The (100) face of Ti5WZn2 in I4/mmm (film thickness 6.8 Å) was studied in r²SCAN, where its mean nearest-neighbour distance equals 2.671 angstrom, its distance between the top and bottom atomic planes of the slab equals 4.626 angstrom and its shortest interatomic distance equals 2.595 angstrom.
Within r2SCAN+SOC, Mg3Pt2Au in P4/mmm is found to have a density of states N(E) averaged over approximately EF ± 0.4 eV of 0.249 states/eV per atom.
A phosphorus substitutional on oxygen (PO) (4-fold site) in RbCrS2O8 in P-3 (1-in-24 replacement) was studied in PBEsol, where its largest local spin magnetic moment μ_spin equals 2.494 Bohr magnetons.
The (100) face of ScNi2Ge2 in I4/mmm (film thickness 5.8 Å) was studied in HSE06, where its density of states N(E) averaged over approximately EF ± 0.2 eV equals 0.382 states/eV per atom.
Within HSE06+D3(BJ), a cadmium substitutional on silver (CdAg) in AuAgF5 in C2/c (1-in-4 replacement) (remark: doubtful) is found to have a theoretical largest Eg near the Fermi energy of 2.294 eV.
Ca3Mg3Pd5AuGa6 in C2/m (near configuration) was studied in r²SCAN, where its shortest Au···Au pair distance d_min equals 3.870 angstrom.
Within N12, a hafnium substitutional on tantalum (HfTa) in TaP in I41md (1-in-18 replacement) is found to have a substitution energy of -0.27 eV.
Within r²SCAN, FeIrB in Fdd2 is found to have a theoretical VBM–CBM gap of 0.00 eV.